{"formula": "antipolar orthorhombic (Pbca) HfO2 with Y on 6.25% of the cation sites and compensating vacancies on 1.56% of the O sites", "case": "clamped to the polar phase's (001) plane at -2% biaxial strain, in its own lowest orientation, one quasi-random Hf30Y2O63 cell", "xc": "DFT-r2SCAN", "remark": "not checked against measurements", "shortest edge length of the pseudo-cubic unit cell [angstrom]": 4.945, "intermediate axis length of the pseudocubic unit cell [angstrom]": 5.156, "pseudocubic long-axis length [angstrom]": 5.260}
{"formula": "Tb-doped tetragonal (P42/nmc) ZrO2 with Tb on 12.5% of cation sites and compensating vacancies on 3.12% of O sites", "case": "σ = 0, single SQS configuration, Zr28Tb4O62", "xc": "DFT (LDA)", "remark": "not checked against measurements", "shortest edge length of the pseudo-cubic unit cell [angstrom]": 5.074, "intermediate axis length of the pseudocubic unit cell [angstrom]": 5.078, "pseudocubic long-axis length [angstrom]": 5.095}
{"formula": "tetragonal (P42/nmc) Hf0.5Zr0.5O2 with Ge on 6.25% of the cation sites and Ce on 6.25% of the cation sites", "case": "stress-free, one quasi-random Hf14Zr14Ge2Ce2O64 cell", "xc": "DFT-HSE06", "remark": "not checked against measurements", "shortest edge length of the pseudo-cubic unit cell [angstrom]": 5.086, "intermediate axis length of the pseudocubic unit cell [angstrom]": 5.121, "pseudocubic long-axis length [angstrom]": 5.124}
{"formula": "Sc/W co-doped orthorhombic Pbcn Hf0.5Zr0.5O2 with 12.5% Sc and 6.25% W on the cation sites", "case": "σ = 0, single SQS configuration, Hf13Zr13Sc4W2O64", "xc": "r2SCAN+rVV10", "remark": "not checked against measurements", "shortest edge length of the pseudo-cubic unit cell [angstrom]": 4.919, "intermediate axis length of the pseudocubic unit cell [angstrom]": 5.195, "pseudocubic long-axis length [angstrom]": 5.697}
{"formula": "ZrO2 (tetragonal, P42/nmc) with [Ce] = 12.5% of cation sites and the dopants filling consecutive cation planes normal to the FE-phase a axis one by one", "case": "variable-cell relaxation to zero stress, Zr28Ce4O64 supercell", "xc": "DFT-HSE06", "remark": "not checked against measurements", "shortest edge length of the pseudo-cubic unit cell [angstrom]": 5.114, "intermediate axis length of the pseudocubic unit cell [angstrom]": 5.115, "pseudocubic long-axis length [angstrom]": 5.239}
{"formula": "monoclinic (P21/c) HfO2 with Al on 6.25% of cation sites and H on 3.12% of anion sites", "case": "σ = 0, single SQS configuration, Hf30Al2O62H2", "xc": "DFT-r2SCAN", "remark": "not checked against measurements", "shortest edge length of the pseudo-cubic unit cell [angstrom]": 5.117, "intermediate axis length of the pseudocubic unit cell [angstrom]": 5.141, "pseudocubic long-axis length [angstrom]": 5.281}
{"formula": "o-Hf0.5Zr0.5O2 (Pbcn)", "case": "in-plane lattice fixed to the polar phase's (011) plane at +3% biaxial strain, most stable orientation of this phase, one Hf16Zr16O64 special quasirandom structure", "xc": "r2SCAN+rVV10", "remark": "not checked against measurements", "shortest edge length of the pseudo-cubic unit cell [angstrom]": 4.827, "intermediate axis length of the pseudocubic unit cell [angstrom]": 5.408, "pseudocubic long-axis length [angstrom]": 5.667}
{"formula": "Y-doped tetragonal (P42/nmc) ZrO2 with Y on 12.5% of cation sites and compensating vacancies on 3.12% of O sites", "case": "in-plane lattice fixed to the polar phase's (001) plane at -2% biaxial strain, most stable orientation of this phase, one Zr28Y4O62 special quasirandom structure", "xc": "DFT-r2SCAN", "remark": "not checked against measurements", "shortest edge length of the pseudo-cubic unit cell [angstrom]": 5.010, "intermediate axis length of the pseudocubic unit cell [angstrom]": 5.192, "pseudocubic long-axis length [angstrom]": 5.205}
{"formula": "polar orthorhombic (Pca21) Hf0.5Zr0.5O2 with Sc on 12.5% of the cation sites and compensating vacancies on 3.12% of the O sites", "case": "clamped to the polar phase's (001) plane at -2% biaxial strain, in its own lowest orientation, one quasi-random Hf14Zr14Sc4O62 cell", "xc": "r2SCAN+rVV10", "remark": "not checked against measurements", "shortest edge length of the pseudo-cubic unit cell [angstrom]": 4.943, "intermediate axis length of the pseudocubic unit cell [angstrom]": 5.111, "pseudocubic long-axis length [angstrom]": 5.254}
{"formula": "vacancy-compensated Ga-doped ZrO2 in the antipolar Pbca structure, 6.25% Ga on cation sites, 1.56% V_O on O sites", "case": "in-plane lattice fixed to the polar phase's (001) plane at -1% biaxial strain, most stable orientation of this phase, one Zr30Ga2O63 special quasirandom structure", "xc": "DFT-PBEsol", "remark": "not checked against measurements", "shortest edge length of the pseudo-cubic unit cell [angstrom]": 4.991, "intermediate axis length of the pseudocubic unit cell [angstrom]": 5.093, "pseudocubic long-axis length [angstrom]": 5.195}